* 3C-SiC [F-43m, #216], Sc_Si defect, 3C host, spin-1/2 center in the 0 charge state, symmetry close to C_3v: r²SCAN on HSE06 geometries combined contribution of all carbon atoms to the net spin magnetisation 0.86 electrons, combined contribution of all scandium atoms to the net spin magnetisation 0.11 electrons, combined contribution of all silicon atoms to the net spin magnetisation 0.02 electrons